DFT results

- SiTi2 (space group I4/mcm), (110) facet, terminated by 2 Ti, with Ti beneath and, on the other side, Ti-terminated, with 2 Si beneath: DFT (r2SCAN) avg. surface energy γ_s 2.67 J/m2, average of the principal surface stresses (mean of both faces, tension positive) 1.0 N/m
- As2Ru3Ti2 (space group R3m), (10-11) facet, As-terminated, with Ru, Ti, Ru, As and Ru beneath and, on the other side, Ti-terminated, with Ru, As, Ru, Ti and Ru beneath: DFT (r2SCAN) avg. surface energy γ_s 2.04 J/m2, average of the principal surface stresses (mean of both faces, tension positive) 1.8 N/m
- Al10CeFe2 (space group Cmcm), (001) facet, Al-terminated, with Al and Fe2Al2 beneath and, on the other side, CeAl4-terminated, with Al beneath: DFT (r2SCAN) avg. surface energy γ_s 1.27 J/m2, average of the principal surface stresses (mean of both faces, tension positive) 1.2 N/m
- Co2FeGe2 (space group Pmma), (001) facet, Ge-terminated, with Co beneath and, on the other side, Ge-terminated, with 2 Co beneath: DFT (r2SCAN) avg. surface energy γ_s 1.48 J/m2, average of the principal surface stresses (mean of both faces, tension positive) 1.0 N/m
- C3Cu2S3 (space group P-1), (100) facet, Cu-terminated, with S beneath and, on the other side, S-terminated, with Cu beneath: DFT (r2SCAN) avg. surface energy γ_s 0.30 J/m2, average of the principal surface stresses (mean of both faces, tension positive) 0.3 N/m
- GaIn2PdPt2Zr3 (space group Amm2), (011) facet, ZrIn-terminated, with Pd beneath and, on the other side, In-terminated, with Pt beneath: DFT (r2SCAN) avg. surface energy γ_s 1.60 J/m2, average of the principal surface stresses (mean of both faces, tension positive) 2.6 N/m
- B6O18Sr7Zr (space group R-3), (10-11) facet, Sr-terminated, with O beneath and, on the other side, BO-terminated, with O beneath: DFT (r2SCAN) avg. surface energy γ_s 0.94 J/m2, energy of filled surface states above the top of the valence band 0.64 eV, average of the principal surface stresses (mean of both faces, tension positive) 0.3 N/m
- Co4NiSc5 (space group P4/mmm), (001) facet, Sc-terminated, with Co beneath and, on the other side, Ni-terminated, with Sc beneath: DFT (r2SCAN) avg. surface energy γ_s 1.93 J/m2, average of the principal surface stresses (mean of both faces, tension positive) 0.7 N/m